At the r2SCAN on r2SCAN+rVV10 geometries level, reacted SiH3(NiPr2) (split into C6H14NSi (on Pt) and 3 × H (on Pt)) on adsorbate-free Pt(111) (surface concentration Γ = 0.94 nm⁻²) (remark: other products may be lower) shows a work function with the adsorbate present of 4.47 eV. At the HISS level, a Ga vacancy near the interface of pseudomorphic Al0.5Ga0.5N on GaN(0001) (6.2 Å into the GaN from interface 1, the Ga face, (0001), of GaN against Al0.5Ga0.5N, at a site bonded to 4 N) (remark: one site in one model; a broken-symmetry spin state; the same calculation in HSE06 missed its lab check) shows a U_eff (q = 0) of 0.54 eV. At the HSE06-D3(BJ)//r2SCAN+rVV10 level, the etch step *ZnF2 + *O + HF(g) + HF(g) → *ZnF2-F + *O-H + HF(g), where F is shared with Zn and Zn (HF splitting its H-F bond over ZnF2 and O, with a second HF as the proton's relay) on wurtzite ZnO(0001) fluorinated with 5.6 bridging F nm⁻² (1.08 nm² slab model) (remark: not checked against measurements; a barrierless path may exist; a higher saddle may lie on the way; the polar slab has an unscreened field; the saddle covers only a later part of the step) shows an activation energy E$_{a}$ with respect to the adsorbed reactant state of 0.51 eV and a TS energy relative to isolated reactants of -1.28 eV. At the rev-vdW-DF2 level, the reaction TiF2* → TiF* + F* on Al-terminated γ-TiAl(110) precovered with 17.5 Al per nm² (lateral cell area: 1.37 nm²) (remark: this method missed its lab check on clean surfaces' barriers) shows an E$_{TS}$ − E$_{IS}$, with the adsorbed reactant as initial state of 0.57 eV, an activation energy of the reverse reaction from the separately adsorbed products of 0.48 eV and a transition-state destabilisation relative to the clean surface, both energies referenced to the gas (positive = less stable) of -0.09 eV. At the LC-ωPBE-D3(BJ)/SMD//B3LYP-D4 level, the Si-Si bond of Si(OH)-Si at a corner of an H-terminated ten-atom silicon cluster (a (111) surface model), oxidized by H$_{2}$O$_{2}$ in the presence of HF in water (3 more H2O in the explicit shell, preassociated etchant at 1 mol/L, alternative to the lowest route, oxidation via several elementary steps) (remark: this method missed its lab check) shows a maximum Gibbs energy rise from the reactants or any minimum to a later transition state at 25 °C of 131.7 kJ mol⁻¹. At the PBEsol on r2SCAN geometries level, hafnium-site platinum (PtHf) in cubic CHf [Fm-3m, no. 225] (remark: not checked against measurements) shows a dissolution energy of Pt with elemental bulk Pt and Hf as reference states of 5.09 eV. According to rev-vdW-DF2, a heterobilayer of SnSSe over ZrS$_{2}$, stacked AbC AcB, with atomic planes Se, Sn, S from the bottom up in the upper layer (atomic planes listed from the bottom, A/B/C for anions, layers strained to share one in-plane unit cell) (remark: not checked against measurements) has a VBM relative to the vacuum level above of -6.355 eV and a CBM vs. vacuum (top surface) of -5.676 eV. According to r2SCAN on HSE06 geometries, Ta on Hf's site next to Zr on Hf's site in HfO2 [Pca21] (charge 0, spin 1/2, about C1 symmetry, nucleus: O with 1 Ta at 2.02 Å, 1 Zr at 2.14 Å and 1 Hf at 2.15 Å, 2.02 Å from the atom with the most spin) (remark: the electron may be partly the host's own) has a ¹⁷O quadrupole coupling constant of 2.20 MHz and a site spin magnetisation (Voronoi-cell integration) of 0.033 electrons. According to harmonic transition-state theory on RPBE//rev-vdW-DF2, CCHCHCHCHC(ads) → CCHCHCCHC(ads) + H(ads) on tetragonal MoSi$_{2}$(110) (Mo/Si termination) (remark: the barrier may be too low, as DFT didn't follow the whole path) has a lg(k$_{fwd}$/s⁻¹) at 200 °C of 4.4, a lg(k$_{fwd}$/s⁻¹) at 300 °C of 6.0, a lg(k$_{fwd}$/s⁻¹) at 400 °C of 7.1 and a log10 of the reverse reaction rate per site in s⁻¹ at unit coverages and 300 °C of 5.7. At the HISS level, C interstitial (C_i) near the interface, nitrided SiO$_{2}$ on 4H-SiC polar faces (1.8 Å into the amorphous SiO2 from interface 1, the Si face, (0001), of 4H-SiC against nitrided SiO2, bonded to 1 C + 1 H at charge +2, bonded to 1 C + 2 Si at charge -2, Fermi level at the VBM of 4H-SiC, against graphite) (remark: one site in one model; not converged with the cell's size; not checked against measurements) shows a defect formation energy in charge state -2 of 7.63 eV. According to DD-PBE0 on HSE06 geometries, carbon-site chlorine adjacent to silicon-site vanadium in 4H-CSi (4H polytype, charge +1, spin 3/2, on the quasi-cubic site of C and the quasi-cubic site of Si, about Cs symmetry, nucleus: V with 4 C at 1.98 to 2.43 Å and 1 Cl at 2.35 Å, part of the defect and with the most spin) has a site spin magnetisation (Voronoi-cell integration) of 1.754 electrons. At the HSE06 ΔSCF on r2SCAN+rVV10 geometries level, a surface F atom (bonded to Al; 0.1 Å below the adsorbate-free surface's top heavy atom; one of 5 alike) beside intact adsorbed pyridine on AlN(0001) with a 3:4 ratio of adsorbed F to top-layer Al (surface concentration Γ = 1.00 nm⁻²) (remark: its lab check passed, but had no case like this; the slab has an unscreened polarization field; the slab's own field lowers the top's lines by roughly 0.55 eV against the substrate's; a bond of the surface opens) shows a F 1s BE (vs. E$_{vac}$ of the adsorbate-free surface, one-point calibration to experiment) of 690.14 eV. According to RPBE//r2SCAN+rVV10, the etch step (*O)2SiF2 + CH3F(g) → (*O)SiF3 + *OCH3 (CH3F breaking the Si-O back bond) on SiO$_{2}$(0001) (α-quartz, 9.7 geminal SiOH/nm²) (1.44 nm² slab model) (remark: r2SCAN+rVV10 missed its lab check on barriers) has an E$_{a}$,rev of 1.12 eV. At the harmonic transition-state theory on r2SCAN+rVV10//rev-vdW-DF2 level, the reaction CO* → C* + O* on Mo(110) precovered with 8.9 Cl per nm² (1.12 nm² cell) (remark: the same calculation in rev-vdW-DF2 missed its lab check on clean surfaces' barriers; the barrier may be too high, as the path starts above the reactants' lowest state) shows a lg(k$_{fwd}$/s⁻¹) at 200 °C of -2.2, a lg(k$_{fwd}$/s⁻¹) at 300 °C of 0.3 and a lg(k$_{fwd}$/s⁻¹) at 400 °C of 2.1. According to binary-encounter-Bethe (BEB) theory on G0W0 levels//ωB97X-D3(BJ), gaseous W(CO)4 (name: tetracarbonyltungsten) (remark: not checked against measurements) has a σ$_{ion}$ (total, electron impact, 10 eV) of 0.992 Å², a σ$_{ion}$ (total, electron impact, 12 eV) of 2.02 Å², a σ$_{ion}$ (total, electron impact, 15 eV) of 3.37 Å², a σ$_{ion}$ (total, electron impact, 20 eV) of 6.98 Å², a σ$_{ion}$ (total, electron impact, 30 eV) of 12.5 Å² and a σ$_{ion}$ (total, electron impact, 50 eV) of 17.2 Å². According to RPBE//rev-vdW-DF2, the loss of one H atom from adsorbed CH$_{3}$CH(CH$_{3}$)OH to the Ir(111) surface, leaving CH$_{3}$CH(CH$_{2}$)OH* and H*, at a PF$_{3}$ precoverage of 2.9 per nm² (lateral cell area: 1.03 nm²) (remark: any barrier to entering the layer is left out) has an apparent activation energy relative to the gas-phase reactant of 1.17 eV. According to r2SCAN+rVV10 on rescaled r2SCAN geometries, interstitial He in RuO2 [P42/mnm] (under 1 bar of He, if no compound forms) (remark: not checked against measurements; run without spin, though r2SCAN would give the crystal moments) has a base-10 logarithm of the solid solubility of helium at 100 °C in atoms per matrix atom of -35.7, a base-10 logarithm of the solid solubility of helium at 400 °C in atoms per matrix atom of -22.6 and a base-10 logarithm of the solid solubility of helium at 800 °C in atoms per matrix atom of -16.6. At the HSE06-D3(BJ)//r2SCAN+rVV10 level, the reaction O-H* + Ga2Cl6 → O-Ga2Cl5* + HCl (first ligand exchange) on α-phase Al$_{2}$O$_{3}$(0001) surface after hydroxylation, with an areal density of bridging OH of 15.3 nm⁻² (lateral cell area of 1.37 nm²) (remark: r2SCAN+rVV10 missed its lab check on barriers; a barrierless path may exist; a higher saddle may lie on the way) shows an energy barrier measured from the adsorbed state of 1.23 eV and an E$_{TS}$ relative to separated reactants of -1.49 eV. At the transition-state theory on RPBE with PBEsol's prefactor level, a single Ag adatom at a close-packed step of Rh(100) (remark: the same calculation in r2SCAN+rVV10 missed its lab check on barriers) shows a single-path rate of adatom descent at the step via the hopping mechanism at 25 °C of 1600 s⁻¹, a single-path rate of adatom descent at the step via the hopping mechanism at 100 °C of 120000 s⁻¹, a single-path rate of adatom descent at the step via the hopping mechanism at 250 °C of 1.5e+07 s⁻¹ and a single-path rate of adatom descent at the step via the hopping mechanism at 400 °C of 2.2e+08 s⁻¹. At the ωB97M-V//ωB97X-D3(BJ) level, the gas-phase silylation Sc(Me-amd)Cp2 + Si2H6 → Sc(SiH3)Cp2 + SiH3N(C(CH3)(NCH3))(CH3) (Me-amd: N,N'-dimethylacetamidinate) (remark: not checked against measurements) shows a ΔH$_{r}$(T = 298 K) of 126.5 kJ mol⁻¹, a ΔG of reaction at 100 °C and 1 bar of 120.0 kJ mol⁻¹, a ΔG of reaction at 200 °C and 1 bar of 118.4 kJ mol⁻¹, a ΔG of reaction at 300 °C and 1 bar of 116.8 kJ mol⁻¹ and a ΔG of reaction at 400 °C and 1 bar of 115.2 kJ mol⁻¹. At the r2SCAN level, an O atom (bonded to 2 In and 1 Ga; 2.93 Å from the defect) at an O vacancy holding one H (charge -1; as H on metal; the missing O was bonded to 4 In; nearest metals In at 1.9 Å, In at 2.1 Å, In at 2.4 Å, In at 2.9 Å and Ga at 3.5 Å) in amorphous mixed oxide of indium, gallium and zinc in the atomic proportions 3:2:1 (remark: not checked against measurements; a learned potential made the glass; it may ionize in a larger cell; metals trap two of the electrons, and in HSE06 such forms are almost never as stable as charge +1; without the cell's charged background, about 0.2 eV higher per unit of positive charge; with the core hole its sign may differ) shows an O 1s BE shift (initial state only) vs. mean O BE of the defect-free film of -0.50 eV and an initial-state O 1s core-level binding energy shift relative to the same atom in the defect-free structure of 0.03 eV. According to r2SCAN, the carbon–scandium complex (CO–ScHf) in HfO$_{4}$Zr [Pc, no. 7] (polar o-phase, (001) planes stacked Hf/Zr/Hf/Zr, q = +1, O site with 2 × d(Hf–O) of 2.04–2.13 Å and 1 × d(Zr–O) of 2.17 Å) (remark: such values missed their lab check; the ground state's spin is unsure) has an initial-state O 1s core-level binding energy shift relative to pristine bulk for an atom 3.3 Å from the defect center (3rd highest value among 3 inequivalent site types at that distance) of -0.11 eV, an initial-state O 1s core-level binding energy shift relative to the pristine crystal for an atom 3.3 Å from the defect center (2nd highest value among 3 inequivalent site types at that distance) of 0.19 eV, an initial-state ΔE$_{B}$(O 1s), defective minus perfect crystal, for a single atom 3.3 Å from the defect centre (highest signed value of 3 site types there) of 0.50 eV, an initial-state O 1s core-level binding energy shift relative to the pristine crystal for an atom 3.6 Å from the defect center of 0.07 eV, an initial-state O 1s core-level binding energy shift relative to the pristine crystal for an atom 3.7 Å from the defect center of 0.20 eV and an initial-state O 1s core-level binding energy shift relative to the pristine crystal for an atom 5.1 Å from the defect center of 0.37 eV. At the r2SCAN+rVV10 level, a surface O atom (bonded to H and 3 Zr; donating an H bond to Cl; 0.7 Å below the adsorbate-free surface's top heavy atom) beside intact adsorbed TaCl5 on hydroxylated m-ZrO$_{2}$(-111) at a bridging OH coverage of 4.5 nm⁻² (surface concentration Γ = 0.75 nm⁻²) (remark: a bond of the surface opens) shows an O–H bond length of 0.97 Å, a shortest O–Zr bond length of 2.24 Å, a max. O-Zr bond distance of 2.42 Å and a length of the hydrogen bond donated to chlorine, measured between H and the acceptor of 2.48 Å. According to PBEsol, the band of the Mo-O stretch of O bonded to Mo and Ti (mixed with the symmetric Mo-O stretch of O bonded to Mo and two Ti; one mode per cell) at the reacting site after the step MoO2Cl2 → MoO2Cl* + Cl* on bare rutile TiO2(110) (1.1 nm² cell) (remark: not checked against measurements; the product may have lower forms; rough, from few k-points) has a sum of the two in-plane components of the infrared intensity per cell of 330 km/mol. According to DLPNO-CCSD(T)/CBS//B3LYP-D4 plus ωB97M-V/SMD solvation, aqueous Ge-Si scission with OH⁻ as the etching species (GeH$_{2}$F-SiH$_{3}$ cluster for SiGe) (associative attack at 1 molar etchant, with 3 more water molecules included explicitly) (remark: this method missed its lab check) has a G$_{rel}$ of the reactant complex (RC) at 25 °C, with the infinitely separated reactants set to zero of 31.1 kJ mol⁻¹, a ΔG(INT1, adduct) at 25 °C relative to separated reactants of -2.3 kJ mol⁻¹, a ΔG of the second intermediate vs. separated reactants (bond broken, new group bound to the center, 25 °C) of 78.5 kJ mol⁻¹, a G(Int3) − G(separated reactants) at 25 °C (Int3: bond cleaved, new group on the centre) of 90.5 kJ mol⁻¹, a ΔG$_{TS4}$ relative to the sum of the isolated reactants (H transfer, T = 25 °C) of 99.5 kJ mol⁻¹ and a G$_{rel}$ of the product complex (25 °C, reference: infinitely separated reactants) of -17.5 kJ mol⁻¹. At the optB86b-vdW level, a bilayer of CdI$_{2}$-prototype ZnI$_{2}$ with antiparallel layers sliding from the AbC AcB to the AbC BaC stacking (site letters run upward through the stack, cations lowercase and anions uppercase) (remark: the same calculation in r2SCAN+rVV10 missed its lab check; sensitive to the choice of valence shells) shows a shear domain-wall width w from the Frenkel-Kontorova (FK) model of 2.87 nm. According to r2SCAN, an Al vacancy near the interface of Si3N4 on the polar faces of Al0.25Ga0.75N (3.9 Å into the Al0.25Ga0.75N from interface 2, the N face, (000-1), of Al0.25Ga0.75N against Si3N4, at a site bonded to 4 N) (remark: one site in one model; the same calculation in HSE06 missed its lab check) has a U_eff (q = 0) of 0.54 eV. At the r2SCAN+rVV10 level, wurtzite GaN with Zn on 37.5% of the cation sites and Mo on 12.5% of the cation sites (stress-free, one quasi-random Ga24Zn18Mo6N48 cell, uniform polarization reversal through the layered hexagonal structure) (remark: not checked against measurements; a structure wasn't relaxed in its final electronic state; a structure has almost no gap, so the k-mesh may be too coarse; an electronic state is unsure) shows a reaction energy of polarization switching, E$_{final}$ − E$_{initial}$, without dopant rearrangement of 12.0 meV per formula unit. According to HSE06 on r2SCAN geometries, a Ga atom (bonded to 4 O at 1.80 to 1.89 Å) (the lower in coupling of 2 such) in amorphous Ga2O3 (defect-free, quenched sample 7) (remark: such values missed their lab check; a learned potential made the glass) has a ⁷¹Ga QCC (C_Q) of -17.9 MHz. At the r2SCAN+rVV10 on rescaled rev-vdW-DF2 geometries level, Nb_Si in δ-Ni$_{2}$Si(100) (Ni termination, depth 0.6 Å) (c > a > b cell setting) (remark: the same calculation in rev-vdW-DF2 missed its lab check on pure metals; reference state: metastable, as a structure with a displaced host atom lies lower) shows an energy of segregation from the corresponding site 3.5 Å deep to this site (negative if favorable) of -0.02 eV. At the HSE06 on r2SCAN geometries level, a Zn atom (neighbours O at 1.91, 1.99 and 2.03 Å; H at 1.70 Å; nearest metal Zn at 2.87 Å; 1.7 Å from the defect) at an O vacancy holding one H (charge -1; as H on metal; the missing O was bonded to 1 In, 1 Ga and 2 Zn; nearest metals Ga at 1.7 Å, Zn at 1.9 Å, In at 2.1 Å, Zn at 2.2 Å and Zn at 3.4 Å) in amorphous InGaZnO$_{4}$ generated with a cooling rate of 270 K/ps (remark: such values missed their lab check; a learned potential made the glass; metals trap two of the electrons, and in HSE06 such forms are almost never as stable as charge +1) shows a ⁶⁷Zn quadrupole coupling C_Q (eQV_zz/h) of 20.7 MHz and a η$_{Q}$ of 0.56. At the PBE0-D3(BJ)/SMD//B3LYP-D4 with no outer waters level, the reaction [Ru(C$_{3}$H$_{2}$O$_{4}$)$_{2}$(H$_{2}$O)$_{2}$]⁻(aq) + C$_{3}$H$_{2}$O$_{4}$²⁻(aq) ⇌ [Ru(C$_{3}$H$_{2}$O$_{4}$)$_{3}$]³⁻(aq) + 2 H$_{2}$O (ligand, in any protonation state: malonate) (remark: the same calculation in ωB97M-V/SMD missed its lab check; the method's mean absolute error on like measurements is 10.0 log units) shows a common logarithm of the equilibrium binding constant at 25 °C of 13.1.